Simulation summary

the asymmetric 61.9° grain boundary (1 -5 5)/(-7 -1 1) (Σ17) in L12 Zr3Al was studied in r2SCAN + Landauer transport (remark: this method missed its lab check on pure metals' clean boundaries; may depend on the cell's size; a form of nearly equal energy has another resistance; may not be converged), where its AR equals 3.14 fΩ m², its mean electron reflection probability for incidence from the (1 -5 5) grain equals 61.7 %, its mean electron reflection probability for incidence from the (-7 -1 1) grain equals 61.9 % and its Landauer–Büttiker conductance per unit area equals 0.1969 ×10¹⁵ S/m².